Simulation summary

Within DFT-PBEsol, Ge3N4 (I-43d, cubic) (+2.4% uniaxial strain along [110], other dimensions held) is found to have an electron effective mass of 0.20 electron masses.
SnGeS4 (P2/m, monoclinic) was studied in DFT (LDA) (remark: doubtful), where its electron effective mass equals 0.46 electron masses.
β-Si3N4 (+2.25% biaxial strain in the (0001) plane, other dimensions held) was studied in DFT-PBEsol, where its electron effective mass equals 0.74 electron masses. In experiments on Si3N4 (amorphous), the electron mass is 0.5 m_e (film, approximate value).
Within DFT (LDA), TiSiO4 (P-421m, tetragonal) is found to have an electron effective mass of 1.95 electron masses.
Mg2SnSiO6 (R3, rhombohedral) was studied in PBE+D3(BJ), where its electron effective mass equals 0.38 electron masses.
SiGe5N8 (Pm, monoclinic) (+1.5% biaxial strain in the (001) plane, other dimensions held) was studied in vdW-DF2, where its electron effective mass equals 0.28 electron masses.
Within PBE+U, rutile (TiO2) (-1.6% uniaxial strain along [001]) (remark: doubtful) is found to have an electron effective mass of 0.88 electron masses. Measurements on unstrained TiO2 (anatase, I41/amd) find an electron mass of 1 m_e (approximate).
Within DFT-PBEsol, GePtF6 (R-3m, rhombohedral) is found to have an electron effective mass of 1.08 electron masses.
Within DFT (LDA), Sc2InGaN4 (Pmm2, orthorhombic) (+0.5% biaxial strain in the (001) plane) is found to have an electron effective mass of 0.43 electron masses.
Within PBE+D3(BJ), ScSb3Se4Te2 (R3m) (+2% uniaxial strain along [0001], other dimensions held) (remark: doubtful: the gap is so narrow that the bands may be inverted) is found to have an electron effective mass of 0.15 electron masses.
Ge3Si3N8 (Pm, monoclinic) (-1% biaxial strain in the (001) plane) was studied in DFT-PBEsol, where its electron effective mass equals 0.42 electron masses.
Within DFT-PBE, ScAlN2 (P4/mmm) (+1.5% biaxial strain in the (100) plane) is found to have an electron effective mass of 0.25 electron masses.
Within revPBE+D3(BJ), MgCd3S2Se2 (Amm2, orthorhombic) (-2.4% biaxial strain in the (010) plane) is found to have an electron effective mass of 0.14 electron masses.
Sn5ZnO6 (Pmm2, orthorhombic) (-1% uniaxial strain along [010]) was studied in r2SCAN+D3(BJ) (remark: doubtful: the gap is so narrow that the bands may be inverted), where its electron effective mass equals 0.42 electron masses.
Within DFT (LDA), Pb2AsTaO6 (Amm2, orthorhombic) is found to have an electron effective mass of 0.42 electron masses.
Na4AgCl5 (Immm) was studied in DFT (LDA), where its electron effective mass equals 0.41 electron masses.
Within DFT-PBE, Ca2ZnN2 (I4/mmm, tetragonal) (+1.6% biaxial strain in the (001) plane) (remark: doubtful) is found to have an electron effective mass of 1.33 electron masses.
Within DFT-r2SCAN, LiAgH2 (Pmn21) is found to have an electron effective mass of 0.58 electron masses.
Within PBE+D3(BJ), W2Mo2S5Te3 (Cm, monoclinic) (+0.75% biaxial strain in the (010) plane) (remark: doubtful) is found to have an electron effective mass of 0.66 electron masses.
Within DFT (LDA), Sc2InGaO6 (Cm, monoclinic) is found to have an electron effective mass of 0.41 electron masses.
BaSrHfGeO6 (F-43m) was studied in DFT-PBE, where its electron effective mass equals 0.45 electron masses.
LaTaO4 (P2/c, monoclinic) (+1% uniaxial strain along [001], other dimensions held) was studied in WC, where its electron effective mass equals 1.60 electron masses.
PbCdSSe (P3m1, trigonal) (-1% uniaxial strain along [11-20]) was studied in DFT-PBEsol (remark: doubtful), where its electron effective mass equals 0.27 electron masses.
YAlB2N4 (R3m, rhombohedral) was studied in DFT-PBEsol, where its electron effective mass equals 1.64 electron masses.
Within DFT-PBE, GaAlSb2 (Cm, monoclinic) (+1.6% uniaxial strain along [001]) is found to have an electron effective mass of 0.09 electron masses.
GeSi4C5 (I-4m2) (-1.2% uniaxial strain along [110]) was studied in GFN1-xTB (tight binding), where its electron effective mass equals 0.42 electron masses.
ScAl3O6 (R3) was studied in WC, where its electron effective mass equals 2.41 electron masses.
CdSbInS4 (I-4, tetragonal) was studied in DFT-PBEsol, where its electron effective mass equals 0.59 electron masses.
Within DFT-r2SCAN, a two-dimensional crystal of Ga3TeSeS is found to have an electron effective mass of 0.22 electron masses.
Within PW91, Ga2AlAs3 (Cm, monoclinic) is found to have an electron effective mass of 0.04 electron masses.
A two-dimensional crystal of MoSSe (+1.5% uniaxial strain in its plane, at right angles to a shortest lattice vector) was studied in DFT-PBEsol, where its electron effective mass equals 0.51 electron masses.
MgZnSSe (P3m1, trigonal) was studied in DFT-PBE, where its electron effective mass equals 0.20 electron masses.